An O atom (bonded to 1 In, 1 Ga and 1 Zn; 3.04 Å from the defect) at an O vacancy holding one H (charge +1; as H on metal; the missing O was bonded to 1 In and 3 Zn; nearest metals Zn at 1.8 Å, Zn at 2.0 Å, In at 2.2 Å, Zn at 2.6 Å and Ga at 3.3 Å) in amorphous InGaZnO4 was studied in LAK on r²SCAN geometries (remark: such values missed their lab check; a learned potential made the glass), where its C_Q(¹⁷O) equals 4.29 MHz.